Compound; Symmetry; Theory; Calculated band gap [eV]
triclinic Li2TiGeO5; P1; HSE06; 5.45